formula; space group; case; method; remark; result
cubic Sc₂Cd₂O; Fd3̄m; -; r2SCAN+rVV10; -; bulk modulus 85 GPa
tetragonal ordered In₀.₅Ga₀.₅; P4/mmm; (201)-oriented surface; r2SCAN+rVV10; perhaps lowered by a distortion; surface energy 0.6 J/m2